| compound | space group | case | functional | remark | result |
|---|---|---|---|---|---|
| a-In-Si-O (In:Si = 14:1) containing an H_i defect | - | number of atoms: 152, sample index: 2 | r²SCAN | a learned potential made the glass; not checked against measurements; the RPA puts such levels lower in energy; the trap may ionise in a larger cell | transition level below conduction band (+1/-1, between each charge's most stable site) -0.97 eV |
| hydroxylated (001)-oriented monoclinic HfO2 surface with 7.6 × 10¹⁴ bridging OH/cm² | - | band of the bend of OH bonded to two Hf (the 3rd highest in wavenumber of 4 such; 2 modes per cell) at the reacting site before the step O-H* + (O)2HfCl2* → (O)3HfCl* + HCl (earlier: HfCl4 binds at O-H and loses Cl as HCl, then the grafted group loses Cl as HCl to another O-H; one surface proton had also moved), 1.1 nm² per periodic cell | r²SCAN+rVV10 | not checked against measurements | infrared intensity (per cell, field normal to the surface) 10 km/mol |
| the gas-phase protolysis AlH(CH3)2 + H2 → AlH2(CH3) + CH4 | - | - | transition-state theory with Eckart tunneling on PW6B95-D3(BJ)//ωB97X-D3(BJ) | the same calculation in ωB97M-V missed its lab check on rates | log10 of the rate constant in cm³ molecule⁻¹ s⁻¹ (100 °C, high-pressure limit) -26.8; log10 of the rate constant in cm³ molecule⁻¹ s⁻¹ (200 °C, high-pressure limit) -23.8; log10 of the rate constant in cm³ molecule⁻¹ s⁻¹ (300 °C, high-pressure limit) -21.8; log10 of the rate constant in cm³ molecule⁻¹ s⁻¹ (400 °C, high-pressure limit) -20.3 |
| amorphous In-Ga-Zn oxide (In:Ga:Zn = 1:3:6) | - | In atom (bonded to 6 O; 3.45 Å from the defect) at an O vacancy (charge +2; the missing O was bonded to 1 Ga and 3 Zn; nearest metals Zn at 2.0 Å, Zn at 2.0 Å, Ga at 2.2 Å, Zn at 2.8 Å and Ga at 3.0 Å) | LAK on r²SCAN geometries | such values missed their lab check, which had only other elements; a learned potential made the glass; includes a lasting rearrangement of the glass | quadrupole coupling C_Q of ¹¹⁵In 233 MHz |
| GaN in the flat-layer P6_3/mmc-type hexagonal structure (planarity imposed), with Be on 12.5% and Hf on 12.5% of cation sites | - | zero stress, one Ga36Be6Hf6N48 special quasirandom structure (SQS) | r²SCAN+rVV10 | - | effective coordination number of Ga 3.6; mean bond length of Ga 1.943 Å; effective coordination number of Hf 4.3; mean bond length of Hf 2.062 Å; effective coordination number of Be 2.9; mean bond length of Be 1.747 Å |
| cubic yttria | - | Ge-Ge pair (Ge_Y–Ge_Y), most favourable atomic arrangement for each defect charge | r²SCAN | not checked against measurements | relaxation volume (charge +2, Fermi level at the valence band top) -20.4 Å³; relaxation volume (charge +2, Fermi level at the conduction band bottom) -11.7 Å³; slope of the formation energy with tensile biaxial strain in the (001) plane (charge +2, Fermi level at the valence band top, minimum over orientations) 105 meV/%; slope of the formation energy with tensile biaxial strain in the (001) plane (charge +2, Fermi level at the valence band top, maximum over orientations) 259 meV/%; slope of the formation energy with tensile strain under uniaxial stress along [110] (charge +2, Fermi level at the valence band top, minimum over orientations) -12 meV/%; slope of the formation energy with tensile strain under uniaxial stress along [110] (charge +2, Fermi level at the valence band top, maximum over orientations) 116 meV/% |
| molybdenum phosphide | P-6m2 | Cl hopping between interstitial positions, Cl kicks out P and takes its lattice site en route | r²SCAN | not checked against measurements; the small cell strains the saddle, raising its energy; reaching this path from the most stable site may cost more | migration barrier for diffusion in three dimensions (without zero-point energy) 2.75 eV; migration barrier for diffusion in three dimensions (with zero-point energy) 2.73 eV |
| A-lanthana | - | Hf-F pair (Hf_La–F_O), charge -1, spin 1/2, on the O site with 6 La at a mean 2.73 Å, about C1 symmetry, nucleus: Hf with 5 O at 2.04 to 2.13 Å, part of the defect, 4.2 Å from the atom with the most spin | DD-PBE0 on HSE06 geometries | the cell is far too small for this state; the isotropic part lacks core polarization | isotropic ¹⁷⁷Hf hyperfine coupling a 0.69 MHz; axial ¹⁷⁷Hf hyperfine coupling b (A∥ = a + 2b) 1.06 MHz |
| non-crystalline Ga-Zn oxide of metal composition Ga:Zn = 1:2 | - | O atom (bonded to 2 Ga and 1 Zn at 1.86 to 2.03 Å), sample 6, generated by quenching, no defect introduced | HSE06 on r²SCAN geometries | such values missed their lab check; a learned potential made the glass | quadrupole coupling C_Q of ¹⁷O 5.91 MHz |
| gas-phase formation of SiHCl2SiBr3 and HBr from SiBr4 and SiH2Cl2 by silylation | - | - | transition-state theory with Eckart tunneling on PW6B95-D3(BJ)//ωB97X-D3(BJ) | not checked against measurements | log10 of the rate constant in cm³ molecule⁻¹ s⁻¹ (100 °C, high-pressure limit) -48.4; log10 of the rate constant in cm³ molecule⁻¹ s⁻¹ (200 °C, high-pressure limit) -41.2; log10 of the rate constant in cm³ molecule⁻¹ s⁻¹ (300 °C, high-pressure limit) -36.4; log10 of the rate constant in cm³ molecule⁻¹ s⁻¹ (400 °C, high-pressure limit) -33.1 |
| amorphous multicomponent oxide with In, Ga and Zn cations in a mole ratio of 2:3:1 | - | O atom (bonded to 3 In and 1 Zn; 2.65 Å from the defect) at an O vacancy with one H 3.4 Å away (charge -1; as H on metal; the missing O was bonded to 2 In, 1 Ga and 1 Zn; the metals nearest to the vacant site are In at 1.5 Å, In at 1.8 Å, In at 2.6 Å, In at 2.8 Å and Ga at 3.4 Å) | r²SCAN | not checked against measurements; a learned potential made the glass; metals trap two of the electrons, and in HSE06 such forms are almost never as stable as charge +1; without the cell's charged background, about 0.2 eV higher per unit of positive charge; with the core hole its sign may differ | initial-state O 1s binding-energy shift (relative to its element's mean in the defect-free film) 0.07 eV; initial-state O 1s binding-energy shift (relative to the same atom without the defect) 0.28 eV |
| monoclinic gallium(III) oxide | - | Li-Al pair (Li_Ga–Al_Ga), charge -1, spin 1/2, on the Ga site with 4 O at a mean 1.84 Å and the Ga site with 6 O at a mean 2.00 Å, about C1 symmetry, nucleus: Ga with 4 O at 1.83 to 1.86 Å, 4.27 Å from the atom with the most spin | DD-PBE0 on HSE06 geometries | - | quadrupole coupling eQVzz/h of ⁶⁹Ga 15.5 MHz; net spin on the atom (in its Voronoi cell) 0.000 electrons |
| C | Fd-3m | Zn on C's site, charge -1, spin 1/2, about C3v symmetry, nucleus: C with 4 C at 1.51 to 1.56 Å, 4.15 Å from the atom with the most spin, mean of 3 alike | PBEsol on HSE06 geometries | a mean over unlike nuclei or directions | isotropic ¹³C hyperfine coupling a 3.70 MHz; axial ¹³C hyperfine coupling b (A∥ = a + 2b) 2.07 MHz; net spin on the atom (in its Voronoi cell) 0.016 electrons |
| theta-aluminum oxide | - | vacant Al site (Va_Al), 4-coordinate Al site, mean Al–O bond length 1.77 Å, spin-only moments 3 μB (charge 0) and 2 μB (charge -1) | HISS + one-dimensional multiphonon theory with HSE06 coupling | the spin is unsure; from an extrapolated curve; near or past the s-wave limit, so it only shows fast capture; such values missed their lab check badly, and real capture can be far faster | direct multiphonon capture cross-section at 300 K (hole capture at charge -1) 3.9e-13 cm² |
| hexagonal GaN (P63mc) with Al substituting for 2.78% of the Ga atoms (1.2×10²¹ cm⁻³) | - | non-SOC calculation, ordered array of neutral impurities, host at its undoped r2SCAN lattice constants | HSE06 on r²SCAN geometries | not checked against measurements | shift of the valence band edge on doping (aligned at the host's cores) -0.018 eV; spectral weight kept by the valence band edge 99 %; share of the valence band edge on Al 0.3 %; shift of the conduction band edge on doping (aligned at the host's cores) 0.024 eV; spectral weight kept by the conduction band edge 100 %; share of the conduction band edge on Al 0.5 % |
| α-cristobalite SiO2(101) with 4.9 single silanols per nm² | - | reaction O-SiH2(NEt2)* + H2O → O-SiH(NEt2)(OH)* + H2 (co-reactant's ligand exchange; following O-H* + SiH2(NEt2)2 → O-SiH2(NEt2)* + HNEt2; the grafted Si is bonded to one O of the surface), 1.63 nm² cell | HSE06-D3(BJ)//r²SCAN+rVV10 | not checked against measurements; includes a rearrangement after desorption | desorption energy of the gaseous product -0.44 eV |
| β-Si3N4(0001) (6.0 OH/nm², 6.0 NH/nm²) | - | ordered monolayer of the aminosilane C10H12F5NSi (O-H* + R-SiMe2(NMe2) → O-SiMe2R* + HNMe2, R = pentafluorophenyl), coverage 2 molecules nm⁻², 1 per surface cell | rev-vdW-DF2 | not checked against measurements; the uncoated surface has a lower, rebuilt form | reaction energy per molecule (from the uncoated surface and the gas, negative if favourable) -1.09 eV; reaction energy per area (from the uncoated surface and the gas, negative if favourable) -2.2 eV/nm² |
| layered hexagonal (held flat) ZnO with Li on 8.33% of the cation sites and B on 8.33% of the cation sites | - | stress-free, one quasi-random Zn40Li4B4O48 cell | r²SCAN+rVV10 | not checked against measurements | lattice constant a 3.345 Å; lattice constant c 4.496 Å |
| clean Cu(111) | - | N atom (bonded to 2 C and Si, and to Cu of the surface) of intact adsorbed SiH3(NEt2), coverage 1.14 × 10¹⁴ cm⁻² | PBEsol ΔSCF on r²SCAN+rVV10 geometries | not checked against measurements | core-level N 1s binding-energy shift (relative to N bonded to 2 C and Si in gaseous SiH3(NEt2), after adding the adsorbate-free surface's work function) -0.35 eV |
| aluminum nitride | - | Y-Ga pair (Y_Al–Ga_Al), charge +1, spin 1/2, about C1 symmetry, nucleus: Y with 5 N at 2.14 to 2.85 Å, part of the defect, 2.2 Å from the atom with the most spin | PBEsol on HSE06 geometries | the isotropic part lacks core polarization | isotropic ⁸⁹Y hyperfine coupling a 9.62 MHz; axial ⁸⁹Y hyperfine coupling b (A∥ = a + 2b) -11.3 MHz |
| bare (001)-oriented monoclinic ZrO2, reconstructed | - | recoil ejection of Zr from the surface, kick along the outward normal to the Zr atom, which has 5 Zr-O bonds to the surface and lies 0.92 Å below the highest atom, 1.07 nm² cell at 0 K, one trajectory after a recoil of 12.57 eV, the departing fragment being the kicked atoms with any ligands that hung on them, less any that have broken away | r²SCAN molecular dynamics | may be off, as the trajectory didn't conserve energy well | magnetic moment within the departing fragment's atomic spheres (at 110.25 fs) 0.00 μB; magnetic moment within the departing fragment's atomic spheres (at 140.15 fs) 0.00 μB; magnetic moment within the departing fragment's atomic spheres (at 174.64 fs) 0.00 μB; magnetic moment within the departing fragment's atomic spheres (at 220.82 fs) 0.00 μB |
| substitutional P on the Mo site in amorphous MoN | - | arithmetic mean over sites | PBEsol on r²SCAN geometries | not checked against measurements; a learned potential made the glass | substitution energy (against bulk P and bulk Mo) 1.51 eV |
| isolated Ta adatom at the A-type step (square microfacet) of Os(0001) | - | - | transition-state theory on r²SCAN+rVV10 | this method missed its lab check on barriers | rate per path of hopping along the step's foot (25 °C) 1.1e-08 s⁻¹; rate per path of hopping along the step's foot (100 °C) 0.00014 s⁻¹; rate per path of hopping along the step's foot (250 °C) 7.0 s⁻¹; rate per path of hopping along the step's foot (400 °C) 2800 s⁻¹ |
| near-interface V_O in a HfO2/SiO2/Si(110) heterostructure | - | 1.5 Å into the amorphous HfO2 from interface 2, the first interface of SiO2 with HfO2, total charge +1, reaction: H in the O vacancy → the vacancy + H on a nearby anion | HISS + transition-state theory with a kT/h prefactor | one path at one site in one model; not checked against measurements | log10 of the zero-point-corrected forward rate per second (at 125 °C) -18.9; log10 of the zero-point-corrected forward rate per second (at 400 °C) -5.7; log10 of the zero-point-corrected reverse rate per second (at 125 °C) 8.9; log10 of the zero-point-corrected reverse rate per second (at 400 °C) 10.8 |
| first intermediate in the aqueous cleavage of the Si-Si bond of SiH3-SiH3 (a cluster model of silicon) by OH⁻ | - | 2 further explicit waters, etchant at 1 mol/L, associative path; at this point: adduct | ωB97M-V/SMD//B3LYP-D4 | - | Si-Si Wiberg bond order (bond to the leaving group) 0.96; intrinsic atomic orbital charge on the central Si 0.54 e; intrinsic atomic orbital charge on the leaving Si 0.31 e; Si-O Wiberg bond order (new bond) 0.35 |
| InAlP2 | P-4m2 | W incorporated on the Al sublattice (W_Al) | r²SCAN | - | Bader charge of the W atom (defect charge +2) 1.24 e; Bader charge of the W atom (defect charge +1) 1.17 e; Bader charge of the W atom (defect charge -1) 0.90 e |
| Si(110) slab with every first-layer Si singly terminated by H | - | O atom (in HO4Ru; bonded to Ru, and to Si of the surface; O-Ru 2.05 Å, O-surface Si 1.61 Å; one of 2 alike) of reacted RuO4 (split into HO3Ru (with H from the slab, on Si) and O (on Si)), coverage 0.80 × 10¹⁴ cm⁻² | HSE06 ΔSCF on r²SCAN+rVV10 geometries | not checked against measurements; other products may be lower | core-level O 1s binding-energy shift (relative to O bonded to Ru in gaseous RuO4) -5.50 eV |
| WSi2 | - | step along [1-11] on the (110) surface, C11b structure, unreconstructed, one layer high, from the vicinal (4 3 -1) surface with terraces 13.7 Å wide, third lowest-energy edge termination in PBEsol at midway chemical potentials, whose least coordinated atom is W with 5 neighbours, with 1 fewer Si atom per period than the crystal and its terraces would have, for the Si atom with 9 neighbours within 3.13 Å | GGA-PBEsol | - | outward displacement from the bulk site (normal to the vicinal surface) 0.04 Å; mean change in its bond lengths from the bulk -0.3 % |
| reaction Ti(N(CH3)2)3(Cp)* → Ti(cyclo[CCHCHCHCH])(N(CH3)2)3* + H* on N/Ti-terminated TiN(100) | - | - | harmonic transition-state theory on optB88-vdW//rev-vdW-DF2 | the same calculation in rev-vdW-DF2 missed its lab check on barriers | log10 of the forward rate constant in s⁻¹ (200 °C) 4.7; log10 of the forward rate constant in s⁻¹ (300 °C) 6.3; log10 of the forward rate constant in s⁻¹ (400 °C) 7.5 |
| tetragonal STO | I4/mcm | Na-Na pair (Na_Sr–Na_Sr), charge -1, spin 1/2, about C1 symmetry, nucleus: Sr with 12 O at 2.63 to 2.92 Å, 2.92 Å from the atom with the most spin | HSE | this charge is never the stable one; some of the distortion may be the host's own; the isotropic part lacks core polarization | isotropic ⁸⁷Sr hyperfine coupling a 3.59 MHz; axial ⁸⁷Sr hyperfine coupling b (A∥ = a + 2b) -0.15 MHz |
| CH2N(ads) → HCN(ads) + H(ads) over Si-precovered (14.4 per nm²) Ru/Si-terminated RuSi(110) of the CsCl type | - | slab cell with a surface area of 0.97 nm² | rev-vdW-DF2 | - | C-H distance in the transition state (breaking bond) 1.78 Å; magnitude of the transition state's imaginary frequency (rigid slab) 856 cm-1; net Bader charge on the adsorbate in the transition state -2.44 e; zero-point correction to the forward barrier -0.20 eV |
| aqueous Si–Ge oxidation reaction between H2O2 and the SiH2(GeH3)–GeH3 molecular cluster model of SiGe | - | microsolvated by 6 additional H2O, c(etchant) = 1 mol/L, oxidation in multiple steps | r²SCAN-D4/SMD//B3LYP-D4 | this method missed its lab check; in ωB97M-V/SMD it lies below a neighboring minimum, so is no barrier from that side | Gibbs energy of the first transition state relative to the separated reactants (Si-O forms and H transfer, 25 °C) 75.9 kJ/mol |